{"formula": "TaSeO5", "sg": "P1", "case": "hole-type charge carriers", "xc": "r²SCAN+SOC", "remark": "The holes are so heavy that they may hop rather than move in bands, which the calculation assumes", "Seebeck coefficient at 900 K (doping 1e+18 per cm³) [μV/K]": 798, "Seebeck coefficient at 900 K (doping 1e+19 per cm³) [μV/K]": 600, "Seebeck coefficient at 900 K (doping 1e+20 per cm³) [μV/K]": 401, "Seebeck coefficient at 900 K (doping 1e+21 per cm³) [μV/K]": 199}
{"formula": "BiS2", "sg": "C2/m", "case": "holes", "xc": "HSE06+SOC", "Seebeck coefficient at 900 K (doping 1e+18 per cm³) [μV/K]": 786, "Seebeck coefficient at 900 K (doping 1e+19 per cm³) [μV/K]": 594, "Seebeck coefficient at 900 K (doping 1e+20 per cm³) [μV/K]": 396, "Seebeck coefficient at 900 K (doping 1e+21 per cm³) [μV/K]": 201}